With ωB97M-V/SMD//B3LYP-D4, we obtain for O-attack of NH2OH on the Si–N bond of Si(NH2)2(OH)–NHSiH3 (Si3N4 cluster model) in aqueous solution, cleaving that bond (associative pathway, 3 additional explicit waters, etchant concentration 1 mol/L) (remark: this method missed its lab check) a Gibbs free energy change for forming the third intermediate (adduct) from the isolated reactants at 25 °C of 47.2 kJ mol⁻¹.